Simulation summary

PBEsol on HSE06 geometries predicts that the Ga_{Zn}-Zn_{Ga} associate in indium gallium zinc oxide (P2/m) (Ga and Zn ordered in rows, charge +1, spin 1/2, about C1 symmetry, nucleus: Ga with 5 O at 1.88 to 2.01 Å, 1.95 Å from the atom with the most spin) has a ⁶⁹Ga quadrupolar coupling constant C_Q of 16.3 MHz and a spin density integrated over the atom's Voronoi cell of -0.005 electrons. HSE06 gives V_{Ga} in α-gallium mononitride (charge -1, spin 1, about Cs symmetry, nucleus: Ga with 4 N at 1.92 to 1.95 Å, 1.93 Å from the atom with the most spin, mean of 2 alike) (remark: the sign means little, as η is near 1) a ⁶⁹Ga quadrupolar coupling constant C_Q of -10.2 MHz and an EFG asymmetry parameter η of 0.96. HSE06 predicts that interstitial O next to interstitial O in beta-Ga2O3 (C2/m) (charge -1, spin 1/2, about Ci symmetry, nucleus: Ga with 5 O at 1.84 to 1.98 Å, 1.97 Å from the atom with the most spin, mean of 2 alike) (remark: this charge is never the stable one; the sign means little, as η is near 1) has a ⁶⁹Ga quadrupolar coupling constant C_Q of 22.8 MHz and an EFG asymmetry parameter η of 0.95.